{"compound": "trigonal TaW₂MoP₄", "space_group": "#156", "system": "hafnium substituting for tungsten (site 1 of 2), 1 in every 8 substituted", "method": "r2SCAN+SOC", "density of states within about 0.4 eV of the Fermi level [states/eV per atom]": 0.374}
{"compound": "tetragonal Ta₂Co", "space_group": "#140", "system": "gallium substituting for tantalum, 1 in every 16 substituted", "method": "r2SCAN+rVV10", "density of states within about 0.4 eV of the Fermi level [states/eV per atom]": 0.860}
{"compound": "Ta2Si", "space_group": "I4/mcm", "method": "LDA", "density of states within about 0.4 eV of the Fermi level [states/eV per atom]": 0.605}
{"compound": "hexagonal Nb₂PtAl₃", "space_group": "#194", "method": "GGA-PBEsol", "density of states within about 0.4 eV of the Fermi level [states/eV per atom]": 0.407}
{"compound": "hexagonal Rb₄KNaAs₂", "space_group": "#187", "method": "LDA", "density of states within about 0.4 eV of the Fermi level [states/eV per atom]": 0.619}
{"compound": "delta′-niobium(III) nitride", "space_group": "#194", "system": "gallium substituting for niobium, 1 in every 24 substituted", "method": "GGA-PBEsol", "density of states within about 0.4 eV of the Fermi level [states/eV per atom]": 0.251}
{"compound": "delta-hafnium(III) nitride", "system": "cadmium substituting for hafnium, 3.7% Cd-doped", "method": "HISS", "density of states within about 0.4 eV of the Fermi level [states/eV per atom]": 0.218}
{"compound": "orthorhombic TaTi₉Rh₆", "space_group": "#65", "system": "short dopant–dopant distance", "method": "r2SCAN+SOC", "density of states within about 0.4 eV of the Fermi level [states/eV per atom]": 0.823}
{"compound": "BaHfP2", "space_group": "C2/m", "method": "HSE", "density of states within about 0.4 eV of the Fermi level [states/eV per atom]": 0.098}
{"compound": "Hf5NbB4", "space_group": "P4/m", "method": "HSE", "density of states within about 0.4 eV of the Fermi level [states/eV per atom]": 0.590, "energy of mixing from Nb3B2 and Hf3B2 in the P4/mbm structure [meV/atom]": -5.599}
{"compound": "hexagonal Ta₂PdAl₃", "space_group": "#194", "system": "neutral aluminum-on-palladium antisite, 36 atoms per supercell", "method": "rMS-RPBEl", "density of states within about 0.4 eV of the Fermi level [states/eV per atom]": 0.354}
{"compound": "CaLa4Te5", "space_group": "I4/m", "system": "I substituting for Te (next to 1 Ca and 5 La), 1 in 15", "method": "r²SCAN", "density of states within about 0.4 eV of the Fermi level [states/eV per atom]": 0.628}
{"compound": "tetragonal Sc₄As₂PSe", "space_group": "#123", "method": "MS1", "density of states within about 0.4 eV of the Fermi level [states/eV per atom]": 0.237, "energy of mixing from Sc4As3Se and Sc4P3Se in the Pm-3m structure [meV/atom]": 5.721}
{"compound": "tetragonal YNbAsO", "space_group": "#129", "system": "neutral yttrium-on-niobium antisite, 32 atoms per supercell", "method": "GGA-PBEsol", "density of states within about 0.4 eV of the Fermi level [states/eV per atom]": 0.429}
{"compound": "TiAu8", "space_group": "I4/mmm", "system": "Cu substituting for Au (next to 11 Au and 1 Ti), 1 in 24", "method": "LDA", "density of states within about 0.4 eV of the Fermi level [states/eV per atom]": 0.682}
{"compound": "tetragonal BaCoSi", "space_group": "#129", "system": "neutral barium self-interstitial, 24 atoms per supercell", "method": "TM", "density of states within about 0.4 eV of the Fermi level [states/eV per atom]": 0.714, "largest spin moment on one atom [μB]": 0.001}